Calculated properties

With HSE12s, we obtain for the (11-20) facet of Hf2ZrN2 in R3m, rhombohedral (11.2 Å thick) (remark: doubtful: it includes the strain energy of another functional's geometry) a specific surface energy of 2.37 J/m2.

Calculations on the (110) facet of YAuAgAl in F-43m, cubic (4.8 Å thick) with DFT-r2SCAN yield a specific surface energy of 1.03 J/m2.

Calculations on the (010) surface of SrFeN2 in P21/c (15.3 Å film) with DFT-PBEsol yield a specific surface energy of 1.08 J/m2.

Calculations on the (100) facet of BaFeCoP2 in I-4m2, tetragonal (5.6 Å thick) with PET-OMat-S (machine-learned potential) yield a specific surface energy of 1.25 J/m2.

Calculations on the (11-20) surface of Sc4Cu2ZnAl in R-3m (11.6 Å film) with DFT-HSE06 (remark: doubtful: it includes the strain energy of another functional's geometry) yield a specific surface energy of 1.40 J/m2.

With DFT-HSE06, we obtain for the (010) surface of MgSnPAs in Cc (8.5 Å film) a specific surface energy of 0.68 J/m2.

Calculations on the (11-20) facet of MgLaNi2P2 in P-3m1, trigonal (5.9 Å thick) with DFT-HSE06 (remark: doubtful: it includes the strain energy of another functional's geometry) yield a specific surface energy of 1.37 J/m2.

With vdW-DF-C09, we obtain for the (001) facet of AgPbAsS3 in P2_1/c, monoclinic (10.8 Å thick) (remark: doubtful: it includes the strain energy of another functional's geometry) a specific surface energy of 0.49 J/m2.

Calculations on the (001) surface of TaNb2W8 in C2/m (6.9 Å film) with r2SCAN+SOC yield a specific surface energy of 3.68 J/m2.

With DFT-PBEsol, we obtain for the (100) facet of Mg4RhNi in I422, tetragonal (9.3 Å thick) a specific surface energy of 1.47 J/m2.

Calculations on the (010) facet of La2AlSi in Amm2, orthorhombic (6.7 Å thick) with DFT (LDA) (remark: doubtful: it includes the strain energy of another functional's geometry) yield a specific surface energy of 1.25 J/m2.

Calculations on the (010) facet of Cu2InSeS2 in Cc, monoclinic (17.4 Å thick) with PET-OMAD-S (machine-learned potential) yield a specific surface energy of 0.49 J/m2.

Calculations on the (101) facet of IrNi4 in I4/m, tetragonal (9.0 Å thick) with DFT-r2SCAN (remark: doubtful: it includes the strain energy of another functional's geometry) yield a specific surface energy of 2.50 J/m2.

With SevenNet-0 (machine-learned potential), we obtain for the (11-20) facet of ordered TaW0.5Mo0.5P2 in P-6m2, hexagonal (4.9 Å thick) a specific surface energy of 1.58 J/m2.

With PET-OMat-S (machine-learned potential), we obtain for the (110) facet of Y5CuIn4 in P4/mmm, tetragonal (7.4 Å thick) a specific surface energy of 0.87 J/m2.

Calculations on the (100) facet of MnFe5Ni6 in C2/m, monoclinic (6.1 Å thick) with PET-OMat-S (machine-learned potential) yield a specific surface energy of 2.15 J/m2.